Simulation summary

r²SCAN+rVV10 gives NaSc4Se5 (Immm, No. 71) a share of sunlight that a flat surface absorbs of 56 %, a plasmonic quality −ε1/ε2 at 633 nm of 0.00, a reflectance at 633 nm of 21 %, a transmittance of daylight through a film 200 nm thick of 10 % and a contrast of the reflectance between polarisations at 633 nm of 22 points.
DFT (r2SCAN) predicts that SrMgSbAs (P4/nmm) has a share of sunlight that a flat surface absorbs of 53 %, a plasmonic quality −ε1/ε2 at 555 nm of 0.00, a reflectance at 555 nm of 18 %, a transmittance of daylight through a film 10 nm thick of 74 %, a contrast of the reflectance between polarisations at 555 nm of 18 points and a ratio of the second-greatest to the greatest of the three principal plasma energies of 1.
r²SCAN+rVV10 gives HfTaB$_4$ (P6/mmm) a share of sunlight that a flat surface absorbs of 34 %, a plasmonic quality −ε1/ε2 at 633 nm of 0.46, a reflectance at 633 nm of 61 % and a contrast of the reflectance between polarisations at 633 nm of 3 points.
r²SCAN+rVV10 predicts that CaYPt2P2 (P-6m2) has a share of sunlight that a flat surface absorbs of 51 %, a plasmonic quality −ε1/ε2 at 633 nm of 0.00 and a reflectance at 633 nm of 48 %.
DFT (r2SCAN) gives SrCa$_2$Tl$_3$ (P4/mmm) a share of sunlight that a flat surface absorbs of 27 %, a plasmonic quality −ε1/ε2 at 250 nm of 0.24, a reflectance at 250 nm of 39 % and a transmittance of daylight through a film 10 nm thick of 51 %.
DFT (r2SCAN) predicts that SrAuSi3 (I4mm) has a share of sunlight that a flat surface absorbs of 44 %, a plasmonic quality −ε1/ε2 at 300 nm of 0.43, a reflectance at 300 nm of 57 % and a transmittance of daylight through a film 10 nm thick of 20 %.
DFT (r2SCAN) predicts that BaSrMg$_2$Rh (Pmmn) has a share of sunlight that a flat surface absorbs of 40 %, a plasmonic quality −ε1/ε2 at 633 nm of 0.52, a reflectance at 633 nm of 56 %, a transmittance of daylight through a film 10 nm thick of 44 %, a contrast of the reflectance between polarisations at 633 nm of 13 points and a mean ε2 of the transitions between bands from 800 to 2500 nm of 31.8.
DFT (r2SCAN) predicts that CaNiCu4 (P-6m2) has a share of sunlight that a flat surface absorbs of 34 %, a plasmonic quality −ε1/ε2 at 633 nm of 0.41, a reflectance at 633 nm of 57 %, a transmittance of daylight through a film 10 nm thick of 29 %, a contrast of the reflectance between polarisations at 633 nm of 14 points and a ratio of the second-greatest to the greatest of the three principal plasma energies of 0.94.
r²SCAN+rVV10 predicts that Hg3Cd (P63/mmc) has a share of sunlight that a flat surface absorbs of 18 %, a plasmonic quality −ε1/ε2 at 633 nm of 1.72 and a reflectance at 633 nm of 76 %.
DFT (r2SCAN) predicts that YCdSb (P4/nmm) has a share of sunlight that a flat surface absorbs of 47 %, a plasmonic quality −ε1/ε2 at 555 nm of 0.00, a reflectance at 555 nm of 46 %, a transmittance of daylight through a film 10 nm thick of 27 % and a contrast of the reflectance between polarisations at 555 nm of 6 points.
DFT-PBEsol gives SrAs (P$\bar{6}$m2) (wavelength: 633, thickness: 10) a share of sunlight that a flat surface absorbs of 62 %, a transmittance of daylight through a film 10 nm thick of 48 %, a width of the hyperbolic range of photon energy of 0.51 eV and a contrast of the reflectance between polarisations at 633 nm of 48 points.
DFT (r2SCAN) gives MgCu$_4$In (F$\bar{4}$3m) a share of sunlight that a flat surface absorbs of 30 %, a plasmonic quality −ε1/ε2 at 633 nm of 0.05, a reflectance at 633 nm of 61 %, a transmittance of daylight through a film 10 nm thick of 18 %, a contrast of the reflectance between polarisations at 633 nm of 0 points and a mean ε2 of the transitions between bands from 800 to 2500 nm of 22.5.